1. elementary step cyclo[C(CH<sub>3</sub>)(SiH)CHCHCHCH]* → cyclo[C(CH<sub>3</sub>)(Si)CHCHCHCH]* + H* over Si-terminated PtSi(011) (lattice parameters b < a < c): harmonic transition-state theory on r²SCAN+rVV10//rev-vdW-DF2 (remark: the same calculation in rev-vdW-DF2 missed its lab check on barriers) log10 of the rate constant of the forward reaction in s⁻¹ at 200 °C 8.9, log10 of the rate constant of the forward reaction in s⁻¹ at 300 °C 9.7, log10 of the rate constant of the forward reaction in s⁻¹ at 400 °C 10.2, log10 of the backward rate constant in site⁻¹ s⁻¹ at 300 °C and unit coverages 6.2
2. the reaction Ru(tmm)(CO)2* → Ru(CO)2* + tmm* on Ru/Si-terminated CsCl-type RuSi(110), tmm: trimethylenemethane: harmonic transition-state theory on optB88-vdW//rev-vdW-DF2 (remark: the same calculation in rev-vdW-DF2 missed its lab check on barriers; close to its periodic image, so may depend on the cell's size) log10 of the rate constant of the forward reaction in s⁻¹ at 200 °C 1.3, log10 of the rate constant of the forward reaction in s⁻¹ at 300 °C 3.4, log10 of the rate constant of the forward reaction in s⁻¹ at 400 °C 4.9, log10 of the backward rate constant in site⁻¹ s⁻¹ at 300 °C and unit coverages 4.0
3. the reaction SiIOH* → SiOH* + I* on Si-terminated tetragonal MoSi2(112): harmonic transition-state theory on optB88-vdW//rev-vdW-DF2 (remark: the same calculation in rev-vdW-DF2 missed its lab check on barriers) log10 of the rate constant of the forward reaction in s⁻¹ at 200 °C 11.3, log10 of the rate constant of the forward reaction in s⁻¹ at 300 °C 11.5, log10 of the rate constant of the forward reaction in s⁻¹ at 400 °C 11.7
4. elementary step HCpEt* → CpEt* + H* on the (10-15) surface of ruthenium, EtCpH: 1-ethylcyclopentadiene: harmonic transition-state theory on optB88-vdW//rev-vdW-DF2 (remark: the same calculation in rev-vdW-DF2 missed its lab check on barriers) log10 of the rate constant of the forward reaction in s⁻¹ at 200 °C 8.1, log10 of the rate constant of the forward reaction in s⁻¹ at 300 °C 9.0, log10 of the rate constant of the forward reaction in s⁻¹ at 400 °C 9.7, log10 of the backward rate constant in site⁻¹ s⁻¹ at 300 °C and unit coverages 4.7, log10 of the reactive uptake coefficient per gas-surface collision at T = 300 °C 0.0
5. H-transfer step from adsorbed COOH to the Ir(211) surface, COOH* → CO<sub>2</sub>* + H*: harmonic transition-state theory on rev-vdW-DF2 (remark: this method missed its lab check on barriers) log10 of the rate constant of the forward reaction in s⁻¹ at 200 °C 4.4, log10 of the rate constant of the forward reaction in s⁻¹ at 300 °C 5.9, log10 of the rate constant of the forward reaction in s⁻¹ at 400 °C 7.1, log10 of the backward rate constant in site⁻¹ s⁻¹ at 300 °C and unit coverages 4.1
6. the reaction HCHO* → CH2* + O* on Si-terminated C54-TiSi2(111): harmonic transition-state theory on r²SCAN+rVV10//rev-vdW-DF2 (remark: the same calculation in rev-vdW-DF2 missed its lab check on barriers) log10 of the rate constant of the forward reaction in s⁻¹ at 200 °C 6.6, log10 of the rate constant of the forward reaction in s⁻¹ at 300 °C 7.7, log10 of the rate constant of the forward reaction in s⁻¹ at 400 °C 8.6, log10 of the backward rate constant in site⁻¹ s⁻¹ at 300 °C and unit coverages -2.0, log10 of the reactive uptake coefficient per gas-surface collision at T = 300 °C 0.0
7. splitting of SiCl<sub>2</sub>OH* into SiCl<sub>2</sub>* and OH* on the Mo<sub>3</sub>Si(110) surface with silicon as the outermost layer: harmonic transition-state theory on rev-vdW-DF2 (remark: this method missed its lab check on barriers) log10 of the rate constant of the forward reaction in s⁻¹ at 200 °C 6.2, log10 of the rate constant of the forward reaction in s⁻¹ at 300 °C 7.3, log10 of the rate constant of the forward reaction in s⁻¹ at 400 °C 8.1, log10 of the backward rate constant in site⁻¹ s⁻¹ at 300 °C and unit coverages 9.9
8. splitting of Ta(CH<sub>3</sub>O)<sub>5</sub>* into Ta(CH<sub>3</sub>O)<sub>4</sub>* and CH<sub>3</sub>O* on the TaSi<sub>2</sub>(10-12) surface with silicon as the outermost layer: harmonic transition-state theory on optB88-vdW//rev-vdW-DF2 (remark: the same calculation in rev-vdW-DF2 missed its lab check on barriers) log10 of the rate constant of the forward reaction in s⁻¹ at 200 °C 12.0, log10 of the rate constant of the forward reaction in s⁻¹ at 300 °C 12.0, log10 of the rate constant of the forward reaction in s⁻¹ at 400 °C 12.0, log10 of the backward rate constant in site⁻¹ s⁻¹ at 300 °C and unit coverages 2.5, log10 of the reactive uptake coefficient per gas-surface collision at T = 300 °C 0.0